{"compound": "ordered Mg0.5Zn0.5Sc2O4", "space_group": "F-43m", "method": "MACE-MPA-0 (machine-learned potential)", "V/N [Å³ per atom]": 12.2}
{"compound": "RuCo2Ni", "space_group": "P3m1", "method": "MACE-MPA-0 (machine-learned potential)", "V/N [Å³ per atom]": 11.8}
{"compound": "Au2NiSn3", "space_group": "R-3c", "method": "PBE", "V/N [Å³ per atom]": 21.6}
{"compound": "ordered Hf0.75Zr0.25N", "space_group": "C2/m", "system": "-1.5% uniaxial strain along [010]", "method": "r2SCAN", "V/N [Å³ per atom]": 11.6}
{"compound": "CoRuAl2", "space_group": "P4/mmm", "method": "MACE-MPA-0 (machine-learned potential)", "V/N [Å³ per atom]": 12.7}
{"compound": "ordered HfGe0.5Si0.5Se", "space_group": "P-4m2", "method": "PBEsol", "V/N [Å³ per atom]": 17.9}
{"compound": "RuCoNi2Si8", "space_group": "Cmmm", "system": "+0.75% biaxial strain in the (001) plane", "method": "GFN1-xTB (tight binding)", "V/N [Å³ per atom]": 14.9}
{"compound": "Ti2VCN2", "space_group": "C2/m", "method": "LDA", "V/N [Å³ per atom]": 9.0}
{"compound": "NbMoS4", "space_group": "P-6m2", "system": "+1.5% uniaxial strain along [11-20]", "method": "PBE+D3(BJ)", "V/N [Å³ per atom]": 18.1}
{"compound": "Ge2Si5C5", "space_group": "Cm", "method": "MACE-MPA-0 (machine-learned potential)", "remark": "doubtful: it relaxed to a cell whose proportions differ from the given one's by over 8%", "V/N [Å³ per atom]": 12.7}
{"compound": "PbSn4Te5", "space_group": "I4/mmm", "method": "PET-OMat-S (machine-learned potential)", "V/N [Å³ per atom]": 33.4}
{"compound": "NiAuSn8", "space_group": "C222", "system": "-2.25% uniaxial strain along [010]", "method": "PBEsol", "V/N [Å³ per atom]": 23.2}